Calculated properties

Compound & Space group & Method & Enthalpy of formation [eV/atom] \\
\hline
SrAg$_4$As$_2$ & R$\bar{3}$m & r2SCAN & -0.38 \\